| compound | case | functional | remark | result |
|---|---|---|---|---|
| B1 magnesium oxide | Sr atom occupying a Mg lattice site, charge state q = 0 | HSE06 (partly with r²SCAN force constants) + T-matrix | not checked against measurements | ν_res, lowest resonant scattering frequency of phonons, sharp or broad, from phase shifts 5.1 THz |
| aqueous hydrolysis of the silicon–nitrogen bond by H2O in silicon nitride modeled as the SiF₃-NHSiF₃ cluster | pure water, 3 explicit water molecules added, via the associative pathway | B3LYP-D4/C-PCM | this method missed its lab check; ωB97M-V's Si-N barriers are far below those from measured etch rates | ΔG at 25 °C from the lower to the upper of the two points defining the ωB97M-V barrier 38.4 kJ/mol |
| magnesium replacing one silicon atom 2.8 Å beneath the C54-phase TiSi₂(131) surface terminated by silicon and titanium | indices refer to a cell with a < b < c | rev-vdW-DF2 | - | h_Mg above the clean-surface top atomic plane -2.81 Å; deviation of the magnesium atom from the regular lattice position 0.05 Å; closest magnesium–silicon contact distance 2.60 Å; closest magnesium–titanium contact distance 2.67 Å; net Bader charge of Mg 1.44 e; max. host atom displacement 0.19 Å |
| the gas-phase dissociative electron attachment e⁻ + RuH(hfac)(CO)2 → RuH(CO)2 + hfac⁻ | hfac: hexafluoroacetylacetonato | PBE0-D3(BJ)//ωB97X-D3(BJ) | not checked against measurements | thermodynamic energy threshold E_thr at 0 K 0.74 eV |